Calculated properties

| crystal | space group | system | theory | remark | result |
|---|---|---|---|---|---|
| wurtzite GaN | P63mc | Ga on N's site, charge +3, spin 1/2, about Cs symmetry, nucleus: N with 4 Ga at 1.89 to 1.97 Å, 4.21 Å from the atom with the most spin | DD-PBE0 on HSE06 geometries | this charge is never the stable one | ¹⁴N isotropic hyperfine coupling constant 3.54 MHz; b(¹⁴N) in A∥ = a + 2b 0.75 MHz; quadrupolar coupling constant C_Q for nitrogen-14 0.55 MHz; spin-up minus spin-down electron count in the atom's Voronoi cell 0.015 electrons |
| β-trisilicon tetranitride | P6_3/m | point defect Pt_Si, charge -3, spin 1/2, about C1 symmetry, nucleus: N with 3 Si at 1.72 to 1.77 Å, 4.77 Å from the atom with the most spin | r2SCAN on HSE06 geometries | in a test radical the isotropic part was over 25% off the all-electron value | ¹⁴N isotropic hyperfine coupling constant 5.73 MHz; b(¹⁴N) in A∥ = a + 2b 0.77 MHz |